First-principles data

the coincidence interface of Cu(111) with Al-terminated wurtzite AlN(0001), matched at 13:9 surface cells, rotated by 13.9°, AlN strained by -2.2% and -2.2% by r2SCAN (remark: an idealized interface) -> lowest formation energy of an interfacial Cu vacancy (against bulk Cu) 1.12 eV, lowest formation energy of an interfacial Cu interstitial (against bulk Cu) 2.27 eV
coincidence interface of Cu(111) with O-terminated α-quartz SiO2(0001), 4:1 supercell match, relative rotation 0°, with the strain (2.8% and 2.8%) applied to SiO2 by r2SCAN (remark: an idealized interface; the clean interface may be only metastable) -> lowest formation energy of an interfacial Cu vacancy (against bulk Cu) 0.26 eV, lowest formation energy of an interfacial Cu interstitial (against bulk Cu) 0.56 eV
coincidence interface of Cu(111) with Ta-terminated trigonal Ta2N(0001), 13:9 supercell match, relative rotation 13.9°, with the strain (-1.2% and -1.2%) applied to Ta2N by r2SCAN (remark: an idealized interface) -> lowest formation energy of an interfacial Cu vacancy (against bulk Cu) 0.18 eV, lowest formation energy of an interfacial Cu interstitial (against bulk Cu) 2.27 eV